Simulation summary

With ωB97X-D3(BJ), we obtain for the gas-phase ligand exchange CoCl2 + Al(N(CH3)2)3 → Co(N(CH3)2)Cl + Al(N(CH3)2)2Cl a Co-Cl distance (reacting bond in the first reactant) of 2.09 Å, a Co-Cl Mayer bond order (reacting bond in the first reactant) of 1.13, a Hirshfeld charge on the Co in the first reactant of 0.44 e, a Al-N distance (reacting bond in the second reactant) of 1.78 Å, a Al-N Mayer bond order (reacting bond in the second reactant) of 1.11 and a Hirshfeld charge on the Al in the second reactant of 0.58 e.

Calculations on the product complex of the gas-phase silylation Co(tmeda)Cl2 + SiH2Cl2 → Co(SiHCl2)(tmeda)Cl + HCl (quartet; tmeda: tetramethylethylenediamine) with ωB97X-D3(BJ) yield a Co-Cl distance (bond that the reaction breaks) of 3.54 Å, a Co-Cl Mayer bond order (bond that the reaction breaks) of 0.08, a H-Si distance (bond that the reaction breaks) of 3.82 Å, a H-Si Mayer bond order (bond that the reaction breaks) of 0.00, a Co-Si distance (bond that the reaction forms) of 2.38 Å and a Co-Si Mayer bond order (bond that the reaction forms) of 0.89.